DFT results

| Compound | Symmetry | System | Theory | Remark | Result | measured |
|---|---|---|---|---|---|---|
| Sc₅O₆ (scandium oxide) | C2/m | - | r²SCAN | - | mass density 4.19 g/cm3; formation energy ΔE_cp relative to the most competing phases 82 meV/atom; E_coh 6.81 eV/atom; total density of states (TDOS) at E_F 0.36 per eV per atom | - |
| ordered Mg₀.₁₂₅Zn₀.₈₇₅O | P3m1 | - | HSE | or more | min[E_CB2(k) − E_CB1(k)] for k near the CBM (HSE06) 3 eV | - |
| CaMn₂P₂ (calcium manganese phosphide) | P3̄m1 | - | HSE | - | calculated smallest valence-to-conduction band separation at the same k-point 1.54 eV | - |
| Li₈TaO₆ (lithium tantalum oxide) | P1̄ | - | r²SCAN | - | shear modulus μ 65 GPa; elastic modulus 162 GPa | - |
| Ti3Ga2N2 | I4/mmm | - | r²SCAN | - | mass density 5.96 g/cm3; formation energy ΔE_cp relative to the most competing phases 266 meV/atom; E_coh 5.26 eV/atom; total density of states (TDOS) at E_F 0.43 per eV per atom | - |
| Ca2OSe | Pmmn | - | r²SCAN | - | net magnetization 0.0 μB/atom | - |
| Bi₁₃Se₂ (bismuth selenide) | P3̄m1 | - | r²SCAN+rVV10 | - | net magnetization 0.0 μB/atom | - |
| Sc₄Ir₃Hg₂ intermetallic | I4/mmm | - | r²SCAN | - | shear modulus μ 49 GPa; elastic modulus 129 GPa | - |
| rhombohedral Al4C3 | R-3m | - | HSE | - | calculated smallest valence-to-conduction band separation at the same k-point 2.89 eV | - |
| zinc blende InP(1 1 0) surface | F4̄3m | - | r²SCAN | on (110), nearest to In and P | r2SCAN energy of CH₄ fragments coadsorbed on neighboring sites 0.73 eV | - |
| NaMn2FeO6 | Pnma | - | r²SCAN+U | - | net magnetization 0.1 μB/atom | - |
| Mg2GaPN4 | Pmn21 | - | r²SCAN+rVV10 | - | atomic volume 11 Å3/atom | - |
| CaY7Si3O16(AsO4) | P1 | - | r²SCAN | - | atomic volume 14 Å3/atom | - |
| Ba2BiInS5 | Pnma | (011) surface | r²SCAN+rVV10 | - | surface energy 0.4 J/m^2 | - |
| TlSr₁₆Bi₈Sc₆RhO₄₈(1 1̄ 1) surface | P1̄ | - | r²SCAN | - | surface energy 1.2 J/m^2 | - |
| Ti₃Fe₃Al₂ intermetallic | R3̄m | - | r²SCAN | - | bulk modulus 126 GPa | - |
| PbTi₂O₆ (lead titanium oxide) | P3̄1m | - | HSE | - | calculated smallest valence-to-conduction band separation at the same k-point 2.90 eV; calculated E_gap with SO coupling 2.50 eV | - |
| Pt₁₅MoS₁₆ (platinum molybdenum sulfide) | I4̄ | double counting: following, kelvin: 600 | r²SCAN+DMFT at 600 K, paramagnetic | - | DMFT gap in the paramagnetic phase 0.0 eV; largest long-lived local moment of the paramagnet along a single axis from dynamical mean-field theory 3.22 μ_B; maximum DMFT instantaneous local moment √⟨m_z²⟩ 3.42 μ_B | - |
| Cu2ZrSe3 | C2/m | (40-1) surface | r²SCAN | - | surface energy 0.3 J/m^2 | - |
| Li₄Ba₆Sr₆Ag₂Sc₆Hf₃O₂₄Te₆ | F222 | - | r²SCAN | - | shear modulus μ 58 GPa; elastic modulus 142 GPa | - |
| Ti2Nb4N3I2Cl4 | C2/m | (001) surface | r²SCAN+D4 | - | surface energy 0.1 J/m^2 | - |
| 6H-BN | P63mc | - | r²SCAN+rVV10 | - | mass density 3.51 g/cm3; formation energy ΔE_cp relative to the most competing phases 28 meV/atom; E_coh 6.93 eV/atom | BN (phase not stated): cohesive energy 309 kcal/mol; BN (zincblende, F-43m): density 3.45 g/cm³ (298 K) |
| Sr₁₆Co₇PdMo₈O₄₈ | P1 | - | r²SCAN+U | the magnetic order is undecided | net magnetization 0.0 μB/atom | - |
| Li₇BiSe₂ (lithium bismuth selenide) | Immm | - | r²SCAN | - | atomic volume 19 Å3/atom | - |